Computed values

compound  space group  method  result  experiment
SrPd2AuZn2  Cmmm  r2SCAN meta-GGA  energy above the convex hull of competing phases 44 meV per atom; total DOS at the Fermi energy 0.37 per eV per atom  -
triclinic Cd1 Cr1 O7 S1  P1̄  r2SCAN meta-GGA  G-modulus 10.1 GPa; Young's modulus 23 GPa  -
monoclinic O7 P2 V1  P2₁  r2SCAN+U  formation enthalpy -2.44 eV/atom  -
tetragonal F6 Fe1 K1 Pd1  P4₂/mmc  r2SCAN+U  ρ 3.83 g/cc; energy above the convex hull of competing phases 32 meV per atom  -
trigonal Se1 Te1 Zr1  P3m1  HSE06 hybrid DFT  calculated band gap 0.17 eV  -
cubic Ga3 Si3 Sr1  Pm3̄n  r2SCAN meta-GGA  formation enthalpy -0.07 eV/atom  -
monoclinic Co2 Ni2 O5  C2/m  r2SCAN+U  maximum on-site magnetic moment 1.65 μ_B; saturation magnetisation μ_0M_s 0.00 T; magnetic energy difference ΔE = E_other − E_FM (lowest-energy other order) -79 meV per magnetic atom  -
Na3BiMg2O6  C2/m  r2SCAN meta-GGA  G-modulus 70.8 GPa; Young's modulus 171 GPa  -
monoclinic Cs4 F6 Sn1  Cm  r2SCAN+rVV10  formation enthalpy -2.80 eV/atom  -
hexagonal LiZnSb  -  r2SCANh  net spin moment 0.00 μB per atom  -
orthorhombic B2 Cs1 O6 Ta1  Pmn2₁  DFT (PBE)  net spin moment 0.00 μB per atom  -
cubic Cl6 In2 Ti1  Fm3̄m  HSEsol  formation enthalpy -1.38 eV/atom  -
cubic B6 Co8 Cu3 Ni12  Fm3̄m  DFT (PBEsol)  net spin moment 0.32 μB per atom  -
hexagonal Ir1 Ni1  P6₃/mmc  r2SCAN meta-GGA  net spin moment 0.71 μB per atom  -
orthorhombic Br3 Cs1 Li2  Immm  r2SCAN+rVV10  formation enthalpy -1.84 eV/atom  -
rhombohedral In1 K1 S2  R3̄m  r2SCAN+rVV10  formation enthalpy -1.15 eV/atom  -
tetragonal Ni2 Os1 Ta3 W2  P4mm  DFT (PBE)  formation enthalpy -0.24 eV/atom  -
trigonal ordered Cs₀.₅Na₀.₅Mn₂P₂  P3̄m1  r2SCAN meta-GGA  maximum on-site magnetic moment 3.62 μ_B; saturation magnetisation μ_0M_s 0.00 T; absolute spin polarisation at the Fermi level 0.0 %; magnetic energy difference ΔE = E_other − E_FM (lowest-energy other order) -237 meV per magnetic atom  -
rhombohedral K1 La1 Te2  R3̄m  HSE06 hybrid DFT  calculated band gap 2.25 eV  -
monoclinic K2 O4 Si1 Zn1  Pc  DFT (PBE)  cell volume per atom 15.3 Å^3/atom  -
hexagonal As2 La2 Pd1  P6₃/mmc  r2SCAN meta-GGA  G-modulus 43 GPa; Young's modulus 110 GPa  -
orthorhombic N2 Pb1 S2  P2₁2₁2₁  r2SCAN+rVV10  ρ 5.07 g/cc; energy above the convex hull of competing phases 502 meV per atom; cohesive energy 3.55 eV/atom  N2 Pb1 S2 (phase not stated): density = 4.2 g/cm³
orthorhombic Mn1 Ni2 O4  Cmmm  r2SCAN+U  formation enthalpy -1.51 eV/atom  -
hexagonal Ir3 Re1  P6₃/mmc  DFT (PBE)  ρ 21.79 g/cc; energy above the convex hull of competing phases -41 meV per atom; cohesive energy 7.60 eV/atom; total DOS at the Fermi energy 0.92 per eV per atom  -